the gas-phase dissociative electron attachment e⁻ + CF3CH2OH → OCH2CF3 + H⁻, parent molecule: 2,2,2-trifluoroethanol by ωB97M-V//ωB97X-D3(BJ) (remark: not checked against measurements) => Eth (thermochemical, 0 K) 3.70 eV
gas-phase dissociative ionization e⁻ + AlMe2(OSiH3) → AlMe2 + SiH3O⁺ (rearranged) + 2 e⁻ by ωB97M-V//ωB97X-D3(BJ) (remark: not checked against measurements) => Eth (thermochemical, 0 K) 12.08 eV
gas-phase EI fragmentation YBr2 + e⁻ → [YBr]⁺ + Br + 2e⁻ by r2SCAN-D4//ωB97X-D3(BJ) (remark: not checked against measurements) => Eth (thermochemical, 0 K) 10.91 eV
dissociative electron ionisation of an isolated HOCO molecule into CO⁺, neutral OH and 2 outgoing electrons, parent molecule: hydroxyformyl radical by PBE0-D3(BJ)//ωB97X-D3(BJ) (remark: not checked against measurements) => Eth (thermochemical, 0 K) 15.36 eV
gas-phase dissociative ionization e⁻ + AlMe2 → AlMe⁺ + CH3 + 2 e⁻ by r2SCAN-D4//ωB97X-D3(BJ) (remark: not checked against measurements) => Eth (thermochemical, 0 K) 9.56 eV
gas-phase dissociative electron attachment e⁻ + SnMe(vinyl) → Sn(vinyl) + CH3⁻ by ωB97M-V//ωB97X-D3(BJ) (remark: not checked against measurements) => Eth (thermochemical, 0 K) 2.34 eV
gas-phase dissociative ionization e⁻ + GeCl2(NCMe) → GeCl(NCMe)⁺ + Cl + 2 e⁻, NCMe: acetonitrile by B2GP-PLYP-D3(BJ)//ωB97X-D3(BJ) (remark: not checked against measurements) => Eth (thermochemical, 0 K) 10.00 eV
gas-phase dissociative ionization e⁻ + InMe2(NMe2) → InMe2⁺ + NMe2 + 2 e⁻ by r2SCAN-D4//ωB97X-D3(BJ) (remark: not checked against measurements) => Eth (thermochemical, 0 K) 8.32 eV
dissociative electron ionisation of an isolated CF3NF2 molecule into CF3⁺, neutral NF2 and 2 outgoing electrons, parent molecule: pentafluoromethylamine by r2SCAN-D4//ωB97X-D3(BJ) => Eth (thermochemical, 0 K) 11.47 eV
gas-phase reaction e + AuCl(PF3) → PF3⁺ + AuCl + 2e by ωB97M-V//ωB97X-D3(BJ) (remark: not checked against measurements) => Eth (thermochemical, 0 K) 13.59 eV
Bi⁺ + OH + 2e⁻ product channel in the electron ionization of gas-phase Bi(OH) by ωB97M-V//ωB97X-D3(BJ) (remark: not checked against measurements; an atom's spin-orbit lowering may be too small) => Eth (thermochemical, 0 K) 9.98 eV
fragmentation of an isolated CF3CH2OCF2CHF2 molecule into CHF2CF2O⁻ and CF3CH2 upon electron attachment, parent molecule: 1,1,2,2-tetrafluoroethyl 2,2,2-trifluoroethyl ether by B2GP-PLYP-D3(BJ)//ωB97X-D3(BJ) (remark: not checked against measurements) => Eth (thermochemical, 0 K) -0.45 eV
the gas-phase ion-pair formation e⁻ + GeCl2(OiPr) → GeCl(OiPr)⁺ + Cl⁻ + e⁻ by r2SCAN-D4//ωB97X-D3(BJ) (remark: not checked against measurements) => Eth (thermochemical, 0 K) 7.63 eV
gas-phase dissociative ionization e⁻ + Ru(C6H6)(C4H6) → Ru(C6H6)⁺ + 1,3-C4H6 + 2 e⁻, ligand: butadiene by PBE0-D3(BJ)//ωB97X-D3(BJ) (remark: not checked against measurements) => Eth (thermochemical, 0 K) 9.75 eV
the gas-phase dissociative ionization e⁻ + InH2(PH3) → InH2 + PH3⁺ + 2 e⁻ by PBE0-D3(BJ)//ωB97X-D3(BJ) (remark: not checked against measurements) => Eth (thermochemical, 0 K) 10.11 eV
gas-phase ion-pair formation e⁻ + RuCp(allyl)(CO) → RuCp(allyl)⁻ + CO⁺ + e⁻ by r2SCAN-D4//ωB97X-D3(BJ) (remark: not checked against measurements) => Eth (thermochemical, 0 K) 15.49 eV
the gas-phase dissociative ionization e⁻ + InH3(SMe2) → InH2(SMe2) + H⁺ + 2 e⁻ by B2GP-PLYP-D3(BJ)//ωB97X-D3(BJ) (remark: not checked against measurements) => Eth (thermochemical, 0 K) 16.62 eV
electron-impact dissociative attachment of BF2Br gas forming BF2 and Br⁻ by PBE0-D3(BJ)//ωB97X-D3(BJ) (remark: not checked against measurements) => Eth (thermochemical, 0 K) 1.09 eV
Ti(SH)2⁺ + SH⁻ channel in the electron-impact ion-pair dissociation of gas-phase Ti(SH)3 by r2SCAN-D4//ωB97X-D3(BJ) (remark: not checked against measurements) => Eth (thermochemical, 0 K) 8.67 eV
gas-phase negative ion formation via e⁻ + WCl4 → WCl3⁻ + Cl by PBE0-D3(BJ)//ωB97X-D3(BJ) (remark: not checked against measurements) => Eth (thermochemical, 0 K) 2.06 eV
gas-phase ion-pair formation e⁻ + RuEt(CO) → RuEt⁻ + CO⁺ + e⁻ by CCSD(T)//ωB97X-D3(BJ) (remark: not checked against measurements) => Eth (thermochemical, 0 K) 15.56 eV
gas-phase ion-pair formation e⁻ + BCl(NEt2) → B(NEt2)⁺ + Cl⁻ + e⁻ by r2SCAN-D4//ωB97X-D3(BJ) (remark: not checked against measurements) => Eth (thermochemical, 0 K) 8.10 eV
gas-phase ion-pair formation e⁻ + GeF(dmamp) → Ge(dmamp)⁺ + F⁻ + e⁻, dmamp: 1-dimethylamino-2-methyl-2-propoxo by r2SCAN-D4//ωB97X-D3(BJ) (remark: not checked against measurements) => Eth (thermochemical, 0 K) 7.65 eV
gas-phase ion-pair formation e⁻ + AuMe(C2H4) → Au(C2H4)⁺ + CH3⁻ + e⁻ by r2SCAN-D4//ωB97X-D3(BJ) (remark: not checked against measurements) => Eth (thermochemical, 0 K) 10.25 eV
the gas-phase dissociative ionization e⁻ + Hf(iPr)(OMe)3 → Hf(OMe)3⁺ + iPr + 2 e⁻ by PBE0-D3(BJ)//ωB97X-D3(BJ) (remark: not checked against measurements) => Eth (thermochemical, 0 K) 8.79 eV
the gas-phase dissociative ionization e⁻ + BCl2(OtBu) → BCl(OtBu) + Cl⁺ + 2 e⁻ by B2GP-PLYP-D3(BJ)//ωB97X-D3(BJ) (remark: not checked against measurements) => Eth (thermochemical, 0 K) 17.88 eV
gas-phase dissociative ionization e⁻ + SiMe(NEt2) → SiMe + NEt2⁺ (rearranged) + 2 e⁻ by ωB97M-V//ωB97X-D3(BJ) (remark: not checked against measurements) => Eth (thermochemical, 0 K) 9.10 eV
gas-phase ion-pair formation e⁻ + MoCl4(NEt2) → MoCl4⁻ + NEt2⁺ (rearranged) + e⁻ by ωB97M-V//ωB97X-D3(BJ) (remark: not checked against measurements; far from the other functionals) => Eth (thermochemical, 0 K) 3.92 eV
gas-phase dissociative electron attachment e⁻ + SnH(NMe2)2 → SnH(NMe2) + NMe2⁻ by B2GP-PLYP-D3(BJ)//ωB97X-D3(BJ) (remark: not checked against measurements) => Eth (thermochemical, 0 K) 0.51 eV
the gas-phase dissociative ionization e⁻ + TeOCl → TeCl + O⁺ + 2 e⁻ by PBE0-D3(BJ)//ωB97X-D3(BJ) (remark: not checked against measurements) => Eth (thermochemical, 0 K) 17.39 eV
gas-phase dissociative ionization e⁻ + Mo(OMe)4 → Mo(OMe)3 + OCH3⁺ (rearranged) + 2 e⁻ by PBE0-D3(BJ)//ωB97X-D3(BJ) (remark: not checked against measurements; a ground state's spin is unsure) => Eth (thermochemical, 0 K) 10.29 eV
gas-phase dissociative ionization e⁻ + SiMe2F → SiMe2 + F⁺ + 2 e⁻ by ωB97M-V//ωB97X-D3(BJ) (remark: not checked against measurements) => Eth (thermochemical, 0 K) 22.81 eV